* Mo-Ag compound Mo₃Ag (P4/mmm): PET-OMAD-S (machine-learned potential) (remark: doubtful: the cell is unstable against strain in DFT) C11 377.6 GPa, C12 166.8 GPa, C13 148.9 GPa, C33 297.3 GPa, C44 53.80 GPa
* Co-Ga compound CoGa₃ (P4/mmm): PET-OMat-S (machine-learned potential) C11 139.9 GPa, C12 58.79 GPa, C13 34.13 GPa, C33 133.3 GPa, C44 -21.51 GPa
* Ti-Ni-Pt compound TiNi₂Pt (Fm3̄m): SevenNet-0 (machine-learned potential) (remark: doubtful: the cell is unstable against strain in DFT) C11 143.3 GPa, C12 183.9 GPa, C44 -18.79 GPa
* AgCu2Al (P-6m2): PET-OMat-S (machine-learned potential) (remark: doubtful: the cell is unstable against strain in DFT) C11 79.97 GPa, C12 104.0 GPa, C13 75.13 GPa, C33 138.3 GPa, C44 31.24 GPa
* TiNi₂B (titanium nickel boride) (Fm3̄m): SevenNet-0 (machine-learned potential) (remark: doubtful: the cell is unstable against strain in DFT) C11 126.4 GPa, C12 155.9 GPa, C44 -56.61 GPa
* calcium disilicide (I4/mmm): GGA-PBEsol (remark: doubtful: the cell is unstable against strain in DFT) C11 64.34 GPa, C12 30.14 GPa, C13 -3.18 GPa, C33 189.7 GPa, C44 -34.46 GPa
* Nb-W compound NbW₃ (Pm3̄m), on the lattice of NbIr3: PET-MAD-S 1.6 (machine-learned potential) C11 162.5 GPa, C12 397.8 GPa, C44 -69.19 GPa
* VWSi (F-43m): PET-OMat-S (machine-learned potential) C11 122.5 GPa, C12 150.6 GPa, C44 0.74 GPa
* AuNi₂Si (gold nickel silicide) (Fm3̄m): GGA-PBEsol (remark: doubtful: the cell is unstable against strain in DFT) C11 196.4 GPa, C12 209.8 GPa, C44 -34.96 GPa
* Li₂CGe (P6₃/mmc): MACE-MPA-0 (machine-learned potential) C11 60.26 GPa, C12 66.98 GPa, C13 -5.12 GPa, C33 120.0 GPa, C44 18.75 GPa
* Li₂CaPbO₄ (lithium calcium lead oxide) (I4̄2m): PET-OMAD-S (machine-learned potential) C11 193.6 GPa, C12 49.69 GPa, C13 40.79 GPa, C33 75.89 GPa, C44 27.37 GPa
* Ru₂GeTa (P4/mmm): GGA-PBEsol (remark: doubtful: the cell is unstable against strain in DFT) C11 79.40 GPa, C12 268.9 GPa, C13 286.4 GPa, C33 257.0 GPa, C44 71.60 GPa
* delafossite copper aluminum oxide (R3̄m): rigid-ion Morse (force field) C11 288.9 GPa, C12 107.0 GPa, C13 52.28 GPa, C33 778.8 GPa, C44 -28.58 GPa
* Ta-Ni compound Ta₃Ni (Pm3̄m): GGA-PBEsol (remark: doubtful: the cell is unstable against strain in DFT) C11 149.4 GPa, C12 233.8 GPa, C44 62.48 GPa
* HfRuTi₂N₄ (hafnium ruthenium titanium nitride) (P4mm): SevenNet-0 (machine-learned potential) (remark: doubtful: it relaxed to a cell whose proportions differ from the given one's by over 8%) C11 403.8 GPa, C12 220.5 GPa, C13 171.1 GPa, C33 254.1 GPa, C44 -0.20 GPa
* Mo₂TaC₂N (P3̄m1): SevenNet-l3i5 (machine-learned potential) C11 375.9 GPa, C12 229.6 GPa, C13 250.5 GPa, C33 368.7 GPa, C44 0.25 GPa
* Hg₂Ge (mercury germanide) (Fm3̄m): PET-OMAD-S (machine-learned potential) C11 53.96 GPa, C12 59.84 GPa, C44 -11.64 GPa
* Pt-Cu-Al compound PtCu₂Al (Fm3̄m): GGA-PBEsol (remark: doubtful: the cell is unstable against strain in DFT) C11 167.7 GPa, C12 192.6 GPa, C44 95.03 GPa
* rhombohedral perovskite potassium niobate: PET-OMat-S (machine-learned potential) C11 185.9 GPa, C12 69.99 GPa, C13 42.65 GPa, C33 184.8 GPa, C44 20.20 GPa
* La-Zn compound LaZn (Pm3̄m): PET-OMAD-S (machine-learned potential) C11 45.09 GPa, C12 53.06 GPa, C44 29.65 GPa
* rock-salt lutetium monosulfide: GGA-PBE C11 264.1 GPa, C12 24.85 GPa, C44 20.14 GPa, Voigt-Reuss-Hill Poisson ratio ν_VRH 0.312, longitudinal wave speed c_L in a polycrystal 4.313 km s⁻¹, polycrystalline transverse sound velocity 2.256 km s⁻¹
* Ti-Ta-Al compound TiTa₂Al (P4/mmm): PET-OMAD-S (machine-learned potential) C11 142.5 GPa, C12 164.9 GPa, C13 117.5 GPa, C33 218.8 GPa, C44 61.41 GPa
* Ti-Pd compound TiPd₂ (I4/mmm): r²SCAN (remark: doubtful: the cell is unstable against strain in DFT) C11 181.7 GPa, C12 208.9 GPa, C13 142.2 GPa, C33 239.0 GPa, C44 71.76 GPa
* LaCuS₂ (lanthanum copper sulfide) (R3̄m): GGA-PBEsol C11 67.96 GPa, C12 35.09 GPa, C13 47.87 GPa, C33 120.1 GPa, C44 -1.29 GPa
* magnesium cyanamide (R3̄m): PET-OMAD-S (machine-learned potential) C11 145.9 GPa, C12 47.13 GPa, C13 63.03 GPa, C33 369.4 GPa, C44 -2.93 GPa
* CsCl-type LaHg (Pm3̄m): PET-OMAD-S (machine-learned potential) C11 57.13 GPa, C12 57.10 GPa, C44 22.39 GPa
* Zn-Au compound Zn₃Au (Fm3̄m): PET-OMAD-S (machine-learned potential) (remark: doubtful: the cell is unstable against strain in DFT) C11 92.48 GPa, C12 118.2 GPa, C44 40.84 GPa
* calcium digermanide (I4/mmm): r²SCAN (remark: doubtful: the cell is unstable against strain in DFT) C11 52.03 GPa, C12 20.43 GPa, C13 5.36 GPa, C33 155.7 GPa, C44 -16.01 GPa
* Mo-Al compound Mo₃Al₅ (P4/mmm): PET-OMat-S (machine-learned potential) (remark: doubtful: the cell is unstable against strain in DFT) C11 155.1 GPa, C12 196.0 GPa, C13 107.6 GPa, C33 206.1 GPa, C44 70.24 GPa
* Mg3S2 (R32): GGA-PBEsol (remark: doubtful: the cell is unstable against strain in DFT) C11 70.84 GPa, C12 44.04 GPa, C13 20.68 GPa, C33 127.5 GPa, C44 -53.37 GPa
* TaRuCN (P3m1): MACE-MPA-0 (machine-learned potential) C11 214.7 GPa, C12 67.11 GPa, C13 69.29 GPa, C33 211.8 GPa, C44 -167.1 GPa
* Ta-Ru-Al compound Ta₂RuAl (I4/mmm): GGA-PBEsol (remark: doubtful: the cell is unstable against strain in DFT) C11 115.6 GPa, C12 293.9 GPa, C13 194.2 GPa, C33 276.1 GPa, C44 91.24 GPa